gas-phase reaction Hf(SiH3)Cl3 → HfCl3 + SiH3 by ωB97M(2)//PBE0-D3(BJ) (remark: not checked against measurements) => reaction enthalpy for bond cleavage at 298 K 255.9 kJ/mol
gas-phase reaction MoCp2H2 → MoCpH2 + Cp by r2SCAN-D4//PBE0-D3(BJ) (remark: not checked against measurements; a ground state's spin is unsure) => reaction enthalpy for bond cleavage at 298 K 470.8 kJ/mol
the gas-phase reaction TeCl2 → TeCl + Cl by r2SCAN-D4//PBE0-D3(BJ) (remark: spin-orbit coupling is treated only roughly) => reaction enthalpy for bond cleavage at 298 K 251.8 kJ/mol
gas-phase reaction Fe(iPr-amd)2 → Fe(iPr-amd) + iPr-amd, iPr-amd: N,N'-diisopropylacetamidinato by PBE0-D3(BJ) (remark: not checked against measurements; a ground state's spin is unsure) => reaction enthalpy for bond cleavage at 298 K 405.3 kJ/mol, reaction entropy change at 298 K, 1 bar 214 J/(mol K)
gas-phase reaction SiMe2F2 → SiMeF2 + Me by r2SCAN-D4//PBE0-D3(BJ) => reaction enthalpy for bond cleavage at 298 K 380.7 kJ/mol
gas-phase reaction GaCl3(py) → GaCl3 + pyridine, py: pyridine by PBE0-D3(BJ) (remark: this method missed its lab check) => reaction enthalpy for bond cleavage at 298 K 143.2 kJ/mol, reaction entropy change at 298 K, 1 bar 151 J/(mol K)
gas-phase reaction BiMe2(NH2) → BiMe2 + NH2 by ωB97M-V//PBE0-D3(BJ) (remark: not checked against measurements) => reaction enthalpy for bond cleavage at 298 K 232.6 kJ/mol, Gibbs free energy of reaction at 298 K and 1 bar 189 kJ/mol, Gibbs free energy of reaction at 500 K and 1 bar 159 kJ/mol, Gibbs free energy of reaction at 700 K and 1 bar 130 kJ/mol
gas-phase reaction SiF4(OH2) → SiF4 + H2O by CCSD(T)//PBE0-D3(BJ) (remark: not checked against measurements; a ligand is only loosely held) => reaction enthalpy for bond cleavage at 298 K 9.9 kJ/mol